Calculated properties

compound  symmetry  system  functional  remark  result
amorphous In-Ga-Zn oxide (In:Ga:Zn = 1:4:1)  -  O atom (bonded to 1 In, 1 Ga and 1 Zn; 2.67 Å from the defect) at interstitial H (charge +1; as a hydroxyl; nearest metals Ga at 2.4 Å, Ga at 2.4 Å, Zn at 2.4 Å, Ga at 2.8 Å and Zn at 3.1 Å)  r2SCAN  not checked against measurements; a learned potential made the glass; without the cell's charged background, about 0.2 eV higher per unit of positive charge; with the core hole its sign may differ  ΔEB(O 1s, initial state) with respect to the pristine-film O average -0.15 eV; O 1s binding energy shift without final-state effects, relative to the same atom in the absence of the defect 0.13 eV
dissociative ionization of gas-phase SiH(NiPr₂) by electron impact to give Si(NiPr₂)⁺ + H + 2e⁻  -  -  CCSD(T)//ωB97X-D3(BJ)  not checked against measurements  thermodynamic threshold energy at 0 K 9.12 eV
(1̄11)-oriented monoclinic HfO₂ after surface hydroxylation (2.3 × 10¹⁴ terminal and 2.3 × 10¹⁴ bridging OH groups/cm²)  -  Ta atom (in C16H40N4Ta; bonded to 4 N, and to O of the surface) of reacted Ta(NtBu)(NEt2)3 (turned into C16H40N4Ta (with H from the slab, on O)), surface coverage 0.57 nm⁻²  r2SCAN+rVV10  other products may be lower  Ta-N bond length (min) 1.80 angstrom; distance from Ta to its farthest bonded N neighbor 2.26 angstrom; interatomic distance of the Ta-O bond (adsorbate to substrate) 2.21 angstrom; height above the topmost non-hydrogen atom of the adsorbate-free surface 2.5 angstrom
AlMo₃  Pm3̄n  phosphorus interstitial, most stable interstitial site, P with 3 Mo + 2 Al neighbours, Mo host atoms relaxed away from ideal sites, relative to gas-phase P2  r2SCAN  not checked against measurements  energy of solution ΔE_sol (ZPE not included) 3.36 eV; heat of solution with zero-point correction 3.42 eV
otherwise adsorbate-free AlSb(110) surface  -  reaction PH3(g) + CH3* → PH2* + CH4(g) (exchange with a surface group; the molecule's H atom bonds to the surface group's C atom, and the rest of the molecule stays on the surface) at a surface Al atom, H on an adjacent Sb, 1.61 nm² surface cell  r2SCAN+rVV10  not checked against measurements  binding energy before reaction (negative if bound) -1.08 eV; reaction energy after desorption of the gaseous product, relative to the separated reactants -0.37 eV; reaction energy ΔE, separated reactants → adsorbed products (before desorption) -0.60 eV; E_des (product) 0.23 eV
mono-F diamond(100)-(2×1), one F per dimer atom  -  etch step (*C)2(*CF)CF + F(g) → (*C)2CF2 + *CF• (F• breaking the C-C dimer bond), 1.01 nm² surface cell  r2SCAN+rVV10  -  C-F separation at the saddle point (bond formed in the reaction) 1.91 angstrom; C–C distance at the saddle point, bond broken by the reaction 2.11 angstrom; lower limit of the imaginary vibrational frequency at the transition state 269 cm^-1
interstitial O in amorphous In-Zn oxide (In:Zn = 1:3)  -  at a site where it rests at charge 0 as a peroxide ion, with O bonded to Zn at 2.01 Å, Zn at 2.09 Å, In at 2.21 Å, and O bonded to Zn at 1.97 Å, In at 2.15 Å  r2SCAN  a learned potential made the glass; not checked against measurements, and a related check on crystals missed; one site in one model  (0/2−) charge transition level above the VBM 0.65 eV
an extra Ta atom in fluorosilicate glass (SiOF) with 7% F  -  charge +2, Fermi level at mid-gap, mean over cells' lowest sites  r2SCAN  not checked against measurements; the glass is a bond-switching model  E_sol vs. bulk Ta 5.34 eV; E_sol (ref. free Ta atom) -2.58 eV
amorphous indium gallium zinc oxide with an atomic ratio of In:Ga:Zn = 3:2:1  -  O atom (bonded to 2 In and 1 Ga; 3.37 Å from the defect) at an O vacancy with one H 2.0 Å away (charge -1; as H on metal; the missing O was bonded to 3 In and 1 Ga; the metals nearest to the vacant site are Ga at 1.8 Å, In at 1.8 Å, In at 2.2 Å, In at 2.4 Å and Ga at 3.8 Å)  LAK on r2SCAN geometries  such values missed their lab check; a learned potential made the glass; it may ionize in a larger cell; metals trap two of the electrons, and in HSE06 such forms are almost never as stable as charge +1  C_Q (e²qQ/h) of ¹⁷O 5.55 MHz
4H-CSi  -  fluorine incorporated on the carbon sublattice paired with a missing carbon atom, kk configuration on C sites, total magnetic moment 0 μ_B for q = +3 and 1 μ_B for q = +2, metastable configuration for q = +3  DD-r2SCAN  such values missed their lab check  spectral width of the emission at T = 0 K (e⁻ capture, initial q = +3) 0.41 eV
TMS-functionalized α-cristobalite SiO₂(101) with 2.4 O-TMS and 2.4 OH per nm²  -  Mo atom (bonded to 5 Cl, and to O of the surface) of intact adsorbed MoCl5, surface coverage 0.61 nm⁻²  r2SCAN on r2SCAN+rVV10 geometries  one of several forms of this termination  ground-state Bader charge of Mo 2.10 e; ground-state local spin moment of Mo 0.85 Bohr magnetons
B migration along the hcp Ru (112̄2)[11̄00] symmetric tilt GB  -  -  r2SCAN  this method missed its lab check  Em(B_i) along [11̄00] 2.91 eV; Em(B_i) along [112̄3̄] 2.22 eV
amorphous In₂O₃  -  O atom (bonded to 4 In; 3.38 Å from the defect) at an O vacancy (charge +2; the missing O was bonded to 3 In; nearest metals In at 2.2 Å, In at 2.4 Å, In at 2.6 Å, In at 3.0 Å and In at 3.4 Å)  r2SCAN  not checked against measurements; a learned potential made the glass; without the cell's charged background, about 0.2 eV higher per unit of positive charge; with the core hole its sign may differ  ΔEB(O 1s, initial state) with respect to the pristine-film O average 0.36 eV; O 1s binding energy shift without final-state effects, relative to the same atom in the absence of the defect 0.12 eV
hydroxylated α-Al₂O₃(0001) with a bridging OH density of 15.3 nm⁻²  -  band of the C-C stretch of CH3 bonded to C (mixed with the C-C stretch of CH2 bonded to C and Si; one mode per cell) at the reacting site after the step O-H* + Si(nPr)Cl3 → O-Si(nPr)Cl2* + HCl, cell area 1.4 nm²  rev-vdW-DF2  not checked against measurements; the product may have lower forms  integrated IR absorption intensity per cell, polarised along the surface normal 0.3 km/mol
Pca2₁ HfO₂ with 6.25% Ba on cation sites, compensated by vacancies on 3.12% of O sites  -  (111) film, εxx = εyy = +2%, single SQS cell (Hf₃₀Ba₂O₆₂)  r2SCAN+rVV10  not checked against measurements  a 5.280 angstrom; lattice parameter b 5.060 angstrom; c-axis lattice constant 5.141 angstrom
β-N₄Si₃  -  N vacancy, +1 charged defect at the 2c N site on the threefold rotation axis  r2SCAN + T-matrix  not checked against measurements; the defect's scattering is probably a little low; a charged defect's resonance can depend on the cell's size; this method makes the pure crystal's conductivity far too high; a lower structure may have been missed; this charge state may not be the stable one  lowest resonance frequency in phonon scattering from the phase shifts, including broad resonances 4.4 THz